Simulation summary

[DFT-LDA] trigonal TaVSn2S6TeSe (space group P3m1) (remark: doubtful: it includes the strain energy of another functional's geometry): mixing energy relative to Ta2Sn2S6TeSe and V2Sn2S6TeSe in the P3m1 structure = -14.20 meV atom⁻¹